formula  functional  remark  thermochemical threshold energy at 0 K [eV]
gas-phase electron-impact dissociative ionization BCl2 + e⁻ → Cl⁺ + BCl + 2e⁻  CCSD(T)//ωB97X-D3(BJ)  not checked against measurements  16.19